Computed values

Task: estimate the DFT (r2SCAN) result for Bi2TbO4Br (space group P4/mmm) (300 K).
Answer: lattice thermal conductivity 7.1 W/(m K), isotopically pure lattice thermal conductivity 7.1 W/(m K), lattice thermal conductivity in 100 nm grains 4.9 W/(m K), lattice thermal diffusivity 3.5 mm²/s, isochoric heat capacity 2.03 MJ/(m³ K) and heat capacity weighted anharmonic linewidth percent of frequency 2.7

Task: estimate the DFT (r2SCAN) result for Zn2CaSrF8 (space group I-4) (remark: signs depend on the cell's orientation).
Answer: piezoelectric strain coefficient (d14) -3.4 pC/N, piezoelectric strain coefficient (d15) -7.4 pC/N, piezoelectric strain coefficient (d31) 0.4 pC/N and piezoelectric strain coefficient (d36) -5.4 pC/N